Task: estimate the HSE06 hybrid DFT result for model 3 of the (Si2O)≡Si• dangling bond near the Si(001)/SiO2 interface (0.7 Å into the Si from interface 2, total charge -1, reaction: Si-H + H in a bond of the channel → bare Si + H2) (remark: one path at one site in one model; the bonds that change differ from those named; more than one step, with one saddle converged; this method missed its lab check).
Answer: energy of the transition state relative to the neutral dangling bond alone, H2 in the gas and an electron at the conduction edge of Si 1.05 eV